Computed values

r2SCAN predicts that Ru (space group P63/mmc) (under a constant hydrostatic tension of 2 GPa, in tension along [0001], other stresses relaxed, stress and strain counted from the hydrostatic state) has a distance between the Ru-Ru neighbours that the load stretches most (at 0% tensile strain) of 2.646 Å, a distance between the Ru-Ru neighbours that the load stretches most (at 1% tensile strain) of 2.661 Å, a distance between the Ru-Ru neighbours that the load stretches most (at 2.5% tensile strain) of 2.684 Å and a distance between the Ru-Ru neighbours that the load stretches most (at 5% tensile strain) of 2.724 Å.